Calculated properties

* rhombohedral Ni$_3$Se$_2$ (space group R32), r2SCAN structure: r2SCAN+SOC + Boltzmann transport with a constant mean free path (remark: the same calculation in r2SCAN missed its lab check) low-field Hall coefficient R$_0$ for H ∥ a at T = 295 K -1.05 ×10⁻¹⁰ m³/C, ordinary part of the weak-field Hall coefficient at 295 K for H//c (R$_H$ < 0 if electron-like) -1.30 ×10⁻¹⁰ m³/C, ordinary ⟨R$_H$⟩ (295 K, B → 0, orientation average) -1.13 ×10⁻¹⁰ m³/C
* reaction 3/2 Ir(s) + O3(g) → 3/2 IrO2(s): rev-vdW-DF2 (remark: not checked against measurements) ΔE$_{el}$ for the reaction -5.52 eV, Gibbs free energy of reaction at 200 °C and 1 bar partial pressure of each gas -4.38 eV, Gibbs free energy of reaction at 300 °C and 1 bar partial pressure of each gas -4.16 eV, Gibbs free energy of reaction at 400 °C and 1 bar partial pressure of each gas -3.93 eV
* clean W(110) surface, reaction Mo(NtBu)2(NMe2)2 → Mo(NtBu)(NMe2)2* + NtBu* (Mo(NtBu)2(NMe2)2 = bis(tert-butylimido)bis(dimethylamido)molybdenum) at a full inhibitor layer of acetylacetone (enol) (bound by Hacac → C5H7O2* + ½ H2; 2.7 per nm²), 1.48 nm² cell, gas at 10 Pa: transition-state theory on r2SCAN+rVV10 (remark: not checked against measurements; from a constrained structure, not a true saddle; the final products' energy is unknown; with estimated vibrations) log10 of the net rate per site in s⁻¹ at 150 °C, ignoring competing reactions -98.0, log10 of the net rate per site in s⁻¹ at 250 °C, ignoring competing reactions -80.6, log10 of the net rate per site in s⁻¹ at 350 °C, ignoring competing reactions -68.7
* SiO2 on Si(001) (model 2), O atom (bonded to 2 Si at 1.62 to 1.64 Å with an angle of 145°; 3.4 Å from the defect's centre; 1.4 Å into the amorphous SiO2 from the interface) at a Si dangling bond (backed by three Si, a model of the Pb1 centre) (charge 0; spin moment 1 μB; 1.1 Å into the Si from the interface) in a stack: PBEsol ΔSCF on HSE06 geometries (remark: atoms' shifts narrowly missed their lab check; one small model of the interface; the mean of any spin-split line) change in the same atom's O 1s binding energy on introducing the defect -0.05 eV
* amorphous InGaZnO4, O atom (bonded to 3 In and 1 Ga; 3.99 Å from the defect) at interstitial H (charge -1; as a hydroxyl; nearest metals Ga at 2.4 Å, In at 2.5 Å, In at 2.7 Å, In at 2.9 Å and In at 3.1 Å): DFT-r2SCAN (remark: not checked against measurements; a learned potential made the glass; metals trap two of the electrons, and in HSE06 such forms are almost never as stable as charge +1; includes a lasting rearrangement of the glass; without the cell's charged background, about 0.2 eV higher per unit of positive charge; with the core hole its sign may differ) initial-state contribution to the O 1s binding energy shift from the average over O atoms in the defect-free film 0.68 eV, defect-induced initial-state shift in the O 1s binding energy of the same atom -0.01 eV
* fluorinated (10$\bar{1}$0)-oriented wurtzite ZnO, fluorine areal density 11.9×10¹⁴ cm⁻², ligand transfer F* + AlCl(CH3)2 → Cl* + AlF(CH3)2, which hands Cl to a top Zn atom (originally bonded to 4 F and 1 O), 1.34 nm² cell: r2SCAN+rVV10 (remark: the surface is metastable, as it has a lower form) Cl-Zn separation at the saddle point (bond formed in the reaction) 2.33 Å, Al-F separation at the saddle point (bond formed in the reaction) 1.73 Å, aluminum-chlorine distance in the transition-state geometry, for the bond that breaks 2.86 Å, fluorine-zinc distance in the transition-state geometry, for the bond that breaks 2.22 Å, lower-bound estimate of the imaginary harmonic frequency at the transition state 54 cm-1
* amorphous Al2O3 with 7.2 OH per nm², reaction O-[C3H9Si]* + GaMe3 → O-GaMe2* + [C3H9Si]Me (GaMe3 = trimethylgallium) at a full inhibitor layer of (dimethylamino)trimethylsilane (bound by SiMe3(NMe2) + H* → SiC3H9* + C2H7N; 2.7 per nm²), 1.11 nm² cell, gas at 10 Pa: transition-state theory on rev-vdW-DF2//r2SCAN+rVV10 (remark: not checked against measurements; one patch of a glass that a learned potential made; the slab has a lower form; with estimated vibrations) log10 of the net rate per site in s⁻¹ at 150 °C, ignoring competing reactions -19.4, log10 of the net rate per site in s⁻¹ at 250 °C, ignoring competing reactions -16.1, log10 of the net rate per site in s⁻¹ at 350 °C, ignoring competing reactions -13.8
* otherwise H-covered Si(001)-2×1, reaction SiH2Cl* → SiH* + HCl(g) (elimination from an adsorbed fragment; the group's Cl leaves with one of its own H atoms) at the two atoms of one dimer (Si-SiH2Cl and Si-H), 2.36 nm² cell: r2SCAN+rVV10 d(Cl–H) at the TS (bond formed) 1.49 Å, transition-state interatomic distance of the Si–Cl bond broken in the reaction 2.76 Å, transition-state interatomic distance of the Si–H bond broken in the reaction 1.72 Å, lower-bound estimate of the transition structure's imaginary frequency 374 cm-1
* clean Cu(111) surface, surface Cu atom (bonded to 9 Cu, and to 2 F of the adsorbate; 0.1 Å above the adsorbate-free surface's top heavy atom) beside reacted F2 (split into 2 × F (on Cu)), coverage 1.14 per nm²: RPBE ΔSCF on r2SCAN+rVV10 geometries (remark: its lab check passed, but had no case like this; other products may be lower) Cu 2p3/2 binding energy (referenced to the Fermi level, calibrated to one measured line) 932.17 eV, Cu 2p3/2 relative binding energy (substrate line set to zero) -0.64 eV
* M-phase (P21/c) HfO$_2$ (001) film with 6 layers of metal ions and vacuum on both sides, 2×1 cell, bare, doped with 2 N for O and 1 O vacancy per 53 Å² cell, dopants in the middle layers: r2SCAN+rVV10 (remark: not checked against measurements; the k-mesh can miss a band edge) E$_{vac}$ − E$_{VBM}$ at the surface with the higher E$_{vac}$ 7.22 eV, IP (surface with the lower vacuum level) 7.07 eV, electron affinity of the surface with the higher vacuum level 3.78 eV, electron affinity of the surface with the lower vacuum level 3.63 eV, calculated E$_{gap}$ (counting any surface states) 3.44 eV
* clean Ru(0001) surface, (ethylcyclopentadienyl)(pyrrolyl)ruthenium adsorbed on a full inhibitor layer of aniline (bound by aniline → C6H6N* + ½ H2; 1.9 per nm²), less one molecule per cell,, 1.57 nm² cell, gas at 10 Pa: transition-state theory on r2SCAN+rVV10 (remark: not checked against measurements; with estimated vibrations) base-10 logarithm of the equilibrium fractional coverage of the intact adsorbate at 250 °C, without reactions 0.0
* Pd5CdP (space group P4/mmm), r2SCAN structure: PBEsol + Boltzmann transport with a constant relaxation time (remark: the same calculation in r2SCAN missed its lab check on Hall coefficients for a constant mean free path; the mean Hall coefficient's sign depends on the scattering that is assumed) low-field Hall coefficient R$_0$ for H ∥ a at T = 295 K 0.535 ×10⁻¹⁰ m³/C, ordinary part of the weak-field Hall coefficient at 295 K for H//c (R$_H$ < 0 if electron-like) -2.53 ×10⁻¹⁰ m³/C, ordinary ⟨R$_H$⟩ (295 K, B → 0, orientation average) -0.488 ×10⁻¹⁰ m³/C